Simulation summary

Task: estimate the DFT (PBE) result for monoclinic Al₃Ga₃As₂P₄ in Cm (remark: doubtful: it includes the strain energy of another functional's geometry).
Answer: mixing energy relative to AlGaAs₂ and AlGaP₂ in the Cm structure 2.387 meV per atom